1. alpha-aluminum(III) oxide, complex of O-site C and O-site N, charge -1, C1 symmetry: PBEsol at r²SCAN's lattice bond length C-N (at the defect) 1.770 Å, mean distance from N to 2 Al neighbours (for the defect's N) 1.853 Å
2. beta-trisilicon tetranitride, complex of Si-site C and Si-site Mg, charge -2, C1 symmetry: RPBE at r²SCAN's lattice (remark: further local modes may be missing) bond length C-N (the shortest at the defect) 1.327 Å